compound  space group  system  theory  remark  average bond length change upon relaxation from the ideal cut [%]  max. NW cross-sectional width (nucleus to nucleus) [angstrom]
Ti  P63/mmc  free-standing 0.58 nm diameter [0001] nanowire, 7 atoms per repeat  r2SCAN meta-GGA  partly reconstructed from the ideal cut; magnetic here, unlike the bulk, perhaps spuriously  -3.2  4.4
CoAl  Pm-3m  freestanding 2.11-nm-diameter nanowire oriented along the [100] direction, wire stoichiometry Al44Co44, 88 atoms in the 1D unit cell  DFT (PBEsol)  -  -0.3  20.3